mBEEF gives WC-type molybdenum monocarbide a density of states within about 0.2 eV of the Fermi level of 0.198 states/eV per atom and a mean Fermi velocity of 5.892 10⁵ m/s.
DFT (LDA) gives PdSe (P63mc) a density of states within about 0.2 eV of the Fermi level of 0.822 states/eV per atom, a mean Fermi velocity of 4.762 10⁵ m/s and an energy relative to the R-3m structure of 181.1 meV/atom.
DFT-r2SCAN predicts that KReBr6 (R-3) (-3% biaxial strain in the (0001) plane) has a density of states within about 0.2 eV of the Fermi level of 0.537 states/eV per atom, a spin polarisation near the Fermi level of 99.99 %, a largest spin moment on one atom of 1.791 μB, an energy relative to the unstrained cell of 5.543 meV/atom and a mean in-plane stress, positive in tension of -0.851 GPa.
r2SCAN+SOC predicts that SrWF6 (Fm-3m, no. 225) has a density of states within about 0.2 eV of the Fermi level of 1.337 states/eV per atom.
DFT (LDA) gives Fe4Co4N (I4/mmm, no. 139) a density of states within about 0.2 eV of the Fermi level of 1.035 states/eV per atom, a spin polarisation near the Fermi level of -52.09 % and a largest spin moment on one atom of 2.192 μB.
AM05 gives Sc2CuC2 (C2/m) a density of states within about 0.2 eV of the Fermi level of 0.464 states/eV per atom.
DFT-r2SCAN gives Zr6CrSb2 (P-62m, no. 189) (-1% uniaxial strain along [1-100]) a density of states within about 0.2 eV of the Fermi level of 0.833 states/eV per atom, an energy relative to the unstrained cell of 0.445 meV/atom and a uniaxial stress, positive in tension of -0.760 GPa.
PBEsol+D3(BJ) predicts that Au3Cu2 (P-3m1, no. 164) has a density of states within about 0.2 eV of the Fermi level of 0.319 states/eV per atom.
DFT-HSE06 predicts that Sr6SnSiO2 (P4/mmm) (on the lattice of Ca6SnSiO2) has a density of states within about 0.2 eV of the Fermi level of 0.016 states/eV per atom.
DFT-r2SCAN predicts that Ag5Pd3 (P2/m, no. 10) has a density of states within about 0.2 eV of the Fermi level of 0.335 states/eV per atom, a shear modulus (Hill average) of 39.92 GPa, a Young's modulus (Hill average) of 108.6 GPa, a Poisson's ratio (Hill average) of 0.360, a longitudinal speed of sound in a polycrystal of 4.085 km/s and a transverse speed of sound in a polycrystal of 1.910 km/s.
DFT-HSE06 predicts that Ru7Ni (Pmmm) has a density of states within about 0.2 eV of the Fermi level of 0.775 states/eV per atom.
r2SCAN+rVV10 predicts that PtNi7 (P-6m2) (-2.4% biaxial strain in the (0001) plane) has a density of states within about 0.2 eV of the Fermi level of 1.307 states/eV per atom, a spin polarisation near the Fermi level of -77.27 % and a largest spin moment on one atom of 0.796 μB.